Calculated properties

PaRbF6 [Cmme, orthorhombic]
functional: r²SCAN
formation enthalpy: -3.90 eV per atom

LiSi2B [C2221, orthorhombic]
functional: r²SCAN
formation enthalpy: -0.08 eV per atom

ZrBr [P21/m, monoclinic]
functional: GGA-PBE
formation enthalpy: -0.88 eV per atom

AlAuTe2 [Ibam, orthorhombic]
functional: r²SCAN+rVV10
formation enthalpy: -0.34 eV per atom

Ta3W2Si3B [P63/mcm]
functional: r²SCAN
formation enthalpy: -0.50 eV per atom

PtK2S2 [Immm, orthorhombic]
functional: HSEsol
formation enthalpy: -1.10 eV per atom

Ru2HfPa [Fm-3m, cubic]
functional: r²SCAN
formation enthalpy: -0.45 eV per atom

CoNiBa2O6 [C2/m, monoclinic]
functional: r²SCAN+U
formation enthalpy: -1.92 eV per atom

InNaS2 [R-3m, rhombohedral]
functional: HSE
formation enthalpy: -1.00 eV per atom

δ-WN
functional: r²SCAN
formation enthalpy: -0.15 eV per atom
observed: formation enthalpy = -24.5 kJ/mol, or -0.127 eV/atom (δ, WC-type, 298 K)

V3Li5O8 [P212121, orthorhombic]
functional: r²SCAN+U
formation enthalpy: -2.46 eV per atom

bismuthinite (Bi2S3) [Pnma, orthorhombic]
functional: r²SCAN
formation enthalpy: -0.43 eV per atom
observed: formation enthalpy = -143.1 kJ/mol (bismuthinite)